DFT results

HSE06 hybrid DFT predicts that orthorhombic K2Au4AsPSe8 (P222, #16) (remark: doubtful: it includes the strain energy of another functional's geometry) has an energy of mixing from KAu2PSe4 and KAu2AsSe4 in the I222 structure of 0.134 meV/atom.